HfTiNiSi₂(100) (space group I4̄m2) (slab thickness = 7.6 Å) was studied in r²SCAN, where its mean distance to the nearest neighbour equals 2.445 Å, its distance between the film's outermost nuclei equals 6.346 Å and its shortest distance between two atoms equals 2.318 Å.
BaIr₄In₆ (space group I4̄2m) was studied in GGA-PBEsol, where its density of states within about 0.4 eV of the Fermi level equals 0.669 states/eV per atom, its shear modulus (Hill average) equals 33.56 GPa, its Young's modulus (Hill average) equals 91.52 GPa, its elastic constant C11 equals 151.4 GPa, its elastic constant C12 equals 87.47 GPa and its elastic constant C13 equals 90.93 GPa.
Within vdW-DF3-opt2, Cs₂BaSrTe₂F₂ (space group P4mm) is found to have a volume of 32.1 Å³/atom.
Mo₂CrS₂Se₄ (space group P3m1) was studied in PBEsol+DMFT (remark: not the ground state; doubtful: the cells may differ in a second way, such as a distortion that only some of them made, so their differences needn't come from the stated change), where its largest lasting moment of a d shell in the paramagnet equals 0.488 μB and its largest instantaneous moment of a d shell equals 2.069 μB.